Computed values

Ba$_3$P$_2$O$_8$ [R$\bar{3}$m], $\mathrm{Sc_{Ba}}$ center (6-fold site), Sc doping level: 16.7%
functional: r2SCAN
net spin magnetization integrated over the cell: 1 μB